DFT results

According to r2SCAN with HSE06 band edges, a vacancy on the oxygen sublattice in calcite-type BInO₃ [R3̄c, rhombohedral] (under the most favorable growth conditions for the defect) has a ΔHf (EF = E_VBM + Eg/2) of 1.58 eV.
At the r2SCAN+rVV10 with HSE06 band edges level, a magnesium-on-indium substitution in CdIn₄P₄Se [R3m, rhombohedral] (Wyck. 3a, frac. coords. 0 0 0.59, most defect-favoring growth limit) shows a ΔHf (EF = E_VBM + Eg/2) of 0.52 eV.
According to r2SCAN with HSE06 band edges, a nitrogen-on-germanium substitution in CaGeMg [Pnma, orthorhombic] (under the most favorable growth conditions for the defect) (remark: further charges may be stable) has a formation energy at the VBM for charge state +1 of 1.73 eV, a formation energy at the VBM for charge state 0 of 1.73 eV and a formation energy at the VBM for charge state -1 of 2.24 eV.
According to r²SCAN, a dilute Si solute in epsilon-CW₂ (remark: it replaces W; with a chemical potential of 0.0 eV for the replaced atom) has a solution energy relative to the elemental solute of 1.95 eV.
At the r2SCAN with HSE06 band edges level, a lithium-on-zinc substitution in La₂O₆PdZn [P2₁/c, monoclinic] (remark: further charges may be stable) shows a (0/-) level relative to the valence band maximum of 0.31 eV and a (0/-) level's depth below the conduction band minimum of 2.63 eV.
At the r²SCAN level, a hafnium-on-aluminum substitution adjacent to a carbon-on-aluminum substitution in alpha-Al₂O₃ [R3̄c, rhombohedral] (remark: C_Al–Hf_Al(0) has rearranged away from the named sites) shows a (2+/0) level relative to the valence band maximum of 3.39 eV.
At the r²SCAN level, La₅O₁₃Si₃ [P6₃/m, hexagonal] shows a heat of formation of -3.5 eV atom⁻¹.
According to r2SCAN with HSE06 band edges, a carbon-on-phosphorus substitution in CdGaPS [R3m, rhombohedral] (under the most favorable growth conditions for the defect) has a formation energy at the VBM for charge state 0 of 3.10 eV and a formation energy at the VBM for charge state -1 of 3.16 eV.
According to HSE, a copper interstitial defect in F₃In [R3̄c, rhombohedral] (remark: further charges may be stable) has a (3+/2+) level relative to the valence band maximum of 0.08 eV, a (3+/2+) level's depth below the conduction band minimum of 6.38 eV, a (2+/+) level relative to the valence band maximum of 3.75 eV and a (2+/+) level's depth below the conduction band minimum of 2.70 eV.
At the r²SCAN level, Mg and Sn on each other's sites in antifluorite Mg₂Sn [Fm3̄m, cubic] (charge: 0) shows a ΔE for site exchange of a nearby atom pair of 3.30 eV.
At the r²SCAN level, the Fe₅Th (101̄1) surface [P6/mmm, hexagonal] (terminated by half a plane of Fe over Fe and Fe and, on the other side, terminated by half a plane of Fe over ThFe₂) shows a surface energy γ̄ (mean of top and bottom surfaces) of 2.04 J/m2 and an average of the principal surface stresses (mean of both faces, tension positive) of 1.1 N/m.
At the r²SCAN level, the Mo₃NaSe₃ (112̄0) surface [P6₃/m, hexagonal] (terminated by Se (out of MoSe) over Se, Mo (out of MoSe) and Mo) shows a vacuum work function of 4.1 eV.
According to HSE, the double perovskite O₆SbSr₂Y (010) surface (terminated by O over O and SrO, from the bulk band edges) has an electron affinity of 1.6 eV.
According to HSE, the (101) surface of ottemannite Sn2S3 [Pnma] (ending in Sn over half a plane of S and 2 S, from the bulk band edges) has an electron affinity of 3.8 eV. In the lab, Sn2S3 (Pnma) shows an electron affinity of 3.56 eV (single crystal, 300 K, XPS and IPES).
According to r2SCAN with HSE06 band edges, a lithium-on-beryllium antisite in BeLiN [P2₁/c, monoclinic] has a photoluminescence linewidth at 300 K for recombination of a conduction-band electron with the defect in charge state 0 of 0.60 eV.
At the r²SCAN level, the O₈RhSr₄Ta (021) surface [Cmmm, orthorhombic] (terminated by half a plane of Rh over O) shows a specific surface energy of 1.4 J/m2.